crystal & space group & case & theory & result \\
\hline
junction between β-(Al$_{0.25}$Ga$_{0.75}$)$_{2}$O$_{3}$ and β-Al$_{0.5}$In$_{0.25}$Ga$_{1.25}$O$_{3}$, coherently strained to (−201)-oriented β-Ga$_{2}$O$_{3}$ & - & - & a dielectric-dependent hybrid with spin–orbit coupling & conduction band lineup (second layer measured from the first layer) -0.0614 eV; calculated E$_{g}$(first layer) 5.41 eV; calculated E$_{g}$(second layer) 5.18 eV \\
Fm-3m SrS(100) on Pm-3m BaSnO3(110), fit 3 & - & - & r²SCAN+rVV10 & work of separation 0.733 J m-2; shortest film–substrate distance 2.38 Å; potential step due to the interface dipole -0.514 eV \\
monolayer SnS on TiS2 & - & - & r²SCAN+rVV10 & unrelaxed work of separation W$_{sep}$ 0.406 J m-2; equilibrium interlayer distance d$_{eq}$ 2.96 Å; WF of the contact 5.92 eV; vacuum-level shift ΔE$_{vac}$ upon sheet adsorption -0.949 eV \\
Fm-3m GeTe(100)/Fm-3m CaSe(100) interface, coincidence cell 2 & - & - & r²SCAN+rVV10 & work of separation 0.401 J m-2; shortest film–substrate distance 2.77 Å; potential step due to the interface dipole 0.564 eV \\
junction between In$_{0.8125}$Al$_{0.125}$Ga$_{0.0625}$As$_{0.5625}$Sb$_{0.4375}$ and In$_{0.8125}$Al$_{0.125}$Ga$_{0.0625}$Sb, coherently strained to (001)-oriented In$_{0.3125}$Ga$_{0.6875}$Sb & - & - & HSE06 with spin–orbit coupling & conduction band lineup (second layer measured from the first layer) 0.477 eV; valence band lineup (first layer measured from the second layer) -0.359 eV; calculated E$_{g}$(first layer) 0.228 eV; calculated E$_{g}$(second layer) 0.346 eV \\
P2$_{1}$/m TiS$_{3}$(001)/P4/nmm LaCuOSe(102) interface & - & - & r²SCAN+rVV10 & work of separation 0.585 J m-2; shortest film–substrate distance 2.38 Å; potential step due to the interface dipole 0.973 eV \\
Fm-3m TiN(100)/Pm-3m RbGeI$_{3}$(100) interface & - & - & r²SCAN+rVV10 & shortest film–substrate distance 2.74 Å \\
F-43m GaP(110)/R3c BiAlO$_{3}$(11-20) interface & - & - & r²SCAN+rVV10 & shortest film–substrate distance 1.87 Å; potential step due to the interface dipole 0.139 eV \\
single-layer PdSe$_{2}$ supported on Bi(01-12) & - & - & r²SCAN+rVV10 & unrelaxed work of separation W$_{sep}$ 0.388 J m-2; equilibrium interlayer distance d$_{eq}$ 3.30 Å; WF of the contact 4.07 eV; vacuum-level shift ΔE$_{vac}$ upon sheet adsorption 0.374 eV \\
F-43m AlP(110) on top of R-3c Ga$_{2}$O$_{3}$(01-12) & - & - & r²SCAN+rVV10 with HSE06 band edges & valence band lineup (film measured from the substrate) 2.88 eV; conduction band lineup (film measured from the substrate) 0.509 eV \\
junction between GaAs and In$_{0.375}$Al$_{0.3125}$Ga$_{0.3125}$As$_{0.625}$P$_{0.375}$, coherently strained to (001)-oriented GaAs & - & - & HSE06 with spin–orbit coupling & conduction band lineup (second layer measured from the first layer) 0.160 eV; valence band lineup (first layer measured from the second layer) 0.243 eV; calculated E$_{g}$(first layer) 1.30 eV; calculated E$_{g}$(second layer) 1.71 eV \\
Cu6InGe & P-6m2 & (0001) surface & r²SCAN+rVV10 & surface formation energy 1.36 J m-2 \\